Computed values

- BaNi₂P₄ [Immm]: r2SCAN meta-GGA magnetic moment 0.00 μB/atom
- MgGa₂SnN₄ [I4̄2m]: r2SCAN+rVV10 volume 12.5 Å³/atom
- CdAu₂GeSe₂S₂ [C2]: r2SCAN+rVV10 magnetic moment 0.00 μB/atom
- ZnCo3Fe8O16 [Cm]: r2SCAN+U formation energy -1.62 eV/atom